Simulation summary

We ran transition-state theory on r²SCAN+rVV10 on an inhibitor layer of pyridine (bound by pyridine → pyridine*) on Ru (0001), bare (0.6 molecules per nm² in a 1.57 nm² surface cell) (remark: this method missed its lab check on layers' densities and losses) and found that its log10 of the molecular desorption rate constant in s⁻¹ at 150 °C is -15.9, its log10 of the molecular desorption rate constant in s⁻¹ at 250 °C is -9.4, its log10 of the molecular desorption rate constant in s⁻¹ at 350 °C is -5.1 and its log10 of the molecular desorption rate constant in s⁻¹ at 450 °C is -1.9.
When tricarbonyl(cycloheptatriene)molybdenum adsorbed on a full inhibitor layer of (dimethylamino)trimethylsilane (bound by SiMe3(NMe2) + H* → SiC3H9* + C2H7N; 2.8 per nm²) on amorphous SiO2 with 4.1 OH/nm² (1.45 nm² periodic slab model) is calculated with transition-state theory on HSE06-D3(BJ)//r²SCAN+rVV10 (remark: not checked against measurements; one patch of a glass that a learned potential made; the slab has a lower form; with estimated vibrations), the log10 of the molecular desorption rate constant in s⁻¹ at 150 °C is 11.4 and the log10 of the molecular desorption rate constant in s⁻¹ at 250 °C is 12.7.